Crystal  System  Method  Remark  Hf 4f7/2 binding energy shift relative to the substrate peak [eV]  Initial-state part of BE(Hf 4f7/2) − BE(substrate Hf 4f7/2) [eV]  ΔBE_final(Hf 4f7/2) vs. substrate peak [eV]
clean monoclinic HfO2(001) slab  surface Hf atom (bonded to 4 O, and to 2 Cl of the adsorbate; 0.8 Å below the adsorbate-free surface's top heavy atom) beside intact adsorbed BCl3, θ = 0.95 nm⁻²  r2SCAN ΔSCF on r2SCAN+rVV10 geometries  its lab check passed, but had no case like this; the surface is metastable, as it has a lower form; at best metastable, as a reacted form is lower; a bond of the surface opens; less sure for a transition metal in a compound  0.32  0.19  0.13